compound & system & functional & remark & result \\
\hline
reduced-density amorphous InGaZnO₄ (ρ = 5.53 g cm⁻³) & O atom (bonded to 2 Ga and 1 Zn at 1.89 to 1.97 Å), defect-free, quenched sample 7 & r2SCAN & such values missed their lab check; a learned potential made the glass & quadrupole coupling C_Q of ¹⁷O 5.07 MHz; field-gradient asymmetry η 0.60 \\
step N₂H₄* + O* → NH₂NH* + OH* on Ru(0001) with a preadsorbed O coverage of 5.9 nm⁻² & 1.02 nm² cell & harmonic transition-state theory on RPBE//rev-vdW-DF2 & - & log10 of the backward rate constant in s⁻¹ (300 °C, per site at unit coverages) 9.9 \\
CuAu-ordered Ga₀.₅Al₀.₅As & Ar at an interstitial site, an ordered alloy & DD-RSH-CAM & - & distance from the Ar atom to its nearest neighbour, Al (charge 0) 2.55 Å \\
hydroxylated (-111) face of monoclinic-phase ZrO₂ bearing 4.5 bridging OH groups per square nanometer & surface Zr atom (bonded to 7 O, and to Cl of the adsorbate; 1.1 Å below the adsorbate-free surface's top heavy atom) beside reacted Si(nPr)Cl3 (split into C3H7Cl2Si (on O and Zr) and Cl (on Zr)), coverage 0.75 per nm² & r²SCAN on r²SCAN+rVV10 geometries & other products may be lower & Bader charge of Zr (ground state) 2.69 e; Bader charge of Zr (with the core hole, counting its charge) 2.71 e \\
a-HfO₂ slab with 6.7 surface OH per nm² & reaction O-H* + AsH3 → O-AsH2* + H2, 1.19 nm² cell, gas at 10 Pa & transition-state theory on HSE06-D3(BJ)//r²SCAN+rVV10 & r2SCAN+rVV10 missed its lab check on sticking probabilities; a lower path may exist; one patch of a glass that a learned potential made; with estimated vibrations & log10 of the net rate per site in s⁻¹, ignoring competing reactions (150 °C) -19.8; log10 of the net rate per site in s⁻¹, ignoring competing reactions (250 °C) -15.8; log10 of the net rate per site in s⁻¹, ignoring competing reactions (350 °C) -13.1; log10 of the net rate per site in s⁻¹, ignoring competing reactions (450 °C) -11.1 \\
a shorted capacitor of wurtzite AlN (0001) between Cr(110) electrodes & 8 cation planes thick, bcc Cr strained to fit the film, abrupt single-domain model, planes counted from the interface that the polarization points away from & r²SCAN+rVV10 & not checked against measurements & density of states at the Fermi level in cation plane 1 0.013 per eV per cation; density of states at the Fermi level in cation plane 2 0.00093 per eV per cation; density of states at the Fermi level in cation plane 3 9.8e-05 per eV per cation; density of states at the Fermi level in cation plane 4 1.8e-05 per eV per cation; density of states at the Fermi level in cation plane 5 8.1e-05 per eV per cation; density of states at the Fermi level in cation plane 6 0.00069 per eV per cation \\
Cu adatom on Mo(110) & - & RPBE & the same calculation in r2SCAN+rVV10 missed its lab check on metal adatoms & adsorption energy from the free atom (negative if bound) -2.930 eV \\
Rh(acac)(CO)2 adsorbed on Rh(111) precovered with 5.7 NH per nm² & 1.57 nm² cell, acac: acetylacetonate & optB88-vdW//rev-vdW-DF2 & the same calculation in rev-vdW-DF2 missed its lab check on clean surfaces & adsorption energy (negative if bound) -2.53 eV; change in adsorption energy from the clean surface (positive if weaker) 0.74 eV \\
gaseous Zr(OtBu)4 & name: tetrakis(tert-butoxo)zirconium & PBE0-D3(BJ)//ωB97X-D3(BJ) & not checked against measurements; the ion is at best metastable & adiabatic electron affinity -0.49 eV; anion vertical detachment energy 1.26 eV \\
N₂ on α-quartz SiO₂(0001) with 9.7 geminal silanols per nm² & coverage 0.70 per nm², intact & r²SCAN+rVV10 & this method missed its lab check & adsorption energy (negative if bound) -0.15 eV \\
amorphous Si3N4 with 4.3 NH2 and 4.3 NH per nm² & etch step (*N)3Si(NH2) + HF(g) + NH3(g) → (*N)3SiF + NH3(g) + NH3(g) (HF replacing NH2, with NH3 as the proton's relay), at the Si that starts bonded to N at 1.72, N at 1.75, N at 1.77 and N at 1.77 Å, whose 1.72 Å bond breaks, 1.16 nm² cell & rev-vdW-DF2//r²SCAN+rVV10 & not checked against measurements; a lower adsorbed state, with the proton already passed, may exist; a proton is already shared or passed in the adsorbed state; one patch of a glass that a learned potential made; one site of one small amorphous model; the surface is metastable, as it has a lower form & co-adsorption energy of both molecules before reaction (negative if bound) -1.48 eV \\
fragmentation of adsorbed AlH₂(CH₃) into AlH₂ and CH₃ adspecies on Al-terminated Al₃Ta(110) & - & RPBE//rev-vdW-DF2 & - & activation barrier from the adsorbed reactant 0.99 eV; energy of the transition state relative to the gas-phase reactant -0.71 eV \\